r2SCAN+rVV10 with HSE06 band edges gives a hexagonal Co(0001) contact on WS2(0001) (remark: this method failed a lab check: a barrier's change between two metals on one substrate) an electron barrier of 0.647 eV and a hole barrier of 0.857 eV.

r2SCAN predicts that the Au–AlGaSb2(110) interface has an interface energy of 0.0783 J/m².

r2SCAN+rVV10 predicts that Cs2PtC2(11-20)/TeO3(01-12) has a work of separation of 1.53 J/m², a shortest distance across of 1.95 Å and an interface dipole of -5.13 eV.

r2SCAN+rVV10 with HSE06 band edges predicts that Fm-3m TiN(100) on Cc Cu2SnS3(010) (remark: this method failed a lab check: a barrier's change between two metals on one substrate) has an electron barrier of 0.0465 eV and a hole barrier of 0.556 eV.

r2SCAN+rVV10 predicts that TiN(100)/CaCrO4(100) (remark: this method failed a lab check: work of separation) has a work of separation of 1.06 J/m².

r2SCAN+rVV10 predicts that ZrSe2(0001)/monoclinic BiVO4(110) has a work of separation of 0.286 J/m², a shortest distance across of 3.18 Å and an interface dipole of -0.00312 eV.

r2SCAN+rVV10 gives P63/mmc Li3P(0001) on P63/mmc WS2(0001) a work of separation of 0.391 J/m², a shortest distance across of 2.48 Å and an interface dipole of -1.18 eV.

r2SCAN+rVV10 gives Pbca PdSe2(001) on P-4m2 AlInAs2(112) [zincblende (110)], fit 2 a work of separation of 0.330 J/m², a shortest distance across of 2.54 Å and an interface dipole of 0.246 eV.

r2SCAN+rVV10 with HSE06 band edges gives Rb2TeCl6(111)/hexagonal CdSe(10-10) a valence offset (film less substrate) of -1.38 eV and a conduction offset (film less substrate) of 0.241 eV.

r2SCAN+rVV10 gives NiO(100)/SnSe(010) (Cmcm) a work of separation of 0.998 J/m², a shortest distance across of 2.67 Å and an interface dipole of 0.576 eV.

r2SCAN+rVV10 gives NdS(100)/PrCd(100) a work of separation of 1.16 J/m², a shortest distance across of 2.83 Å and a contact potential of -0.484 eV.

r2SCAN+rVV10 with HSE06 band edges gives a MgBr2/SnSe heterobilayer an electron barrier from the lower sheet into the upper of 0.976 eV.

r2SCAN+rVV10 with HSE06 band edges predicts that a Zr(10-10) contact on Ag3PS4(110) (remark: this method failed a lab check: a barrier's change between two metals on one substrate) has an electron barrier of 1.13 eV and a hole barrier of 1.16 eV.

HSE06 + SOC gives an AlAsP (P content 12.5%)/InGaP (In content 50%) heterostructure on a (001) AlAs substrate an electron barrier from the first layer into the second of 0.0973 eV, a hole barrier from the first layer into the second of -0.123 eV, a calculated first layer's gap of 1.95 eV and a calculated second layer's gap of 1.93 eV.

r2SCAN+rVV10 predicts that Cmc21 Ca3Ti2O7(100) on P63mc GaN(11-20) has a work of separation of 2.39 J/m², a shortest distance across of 2.02 Å and an interface dipole of -3.60 eV.

r2SCAN+rVV10 gives trigonal La2O3(0001)/AlAs(110), fit 3 a work of separation of 1.55 J/m², a shortest distance across of 1.75 Å and an interface dipole of -2.11 eV.